DFT results

* β-Si3N4(0001) termination carrying 6.0 NH2 + 6.0 NH per nm², surface N atom (bonded to 2 H and Si, and to O of the adsorbate; level with the adsorbate-free surface's top heavy atom) beside adsorbed atomic O, adsorbed at an areal density of 0.67/nm²: HSE06 ΔSCF on r²SCAN+rVV10 geometries (remark: its lab check passed, but had no case like this; at best metastable, as a reacted form is lower) N 1s core ionization energy (relative to the vacuum level of the surface with no adsorbate, calibrated using one experimental peak) 405.59 eV, N 1s binding energy shift relative to the substrate peak 5.15 eV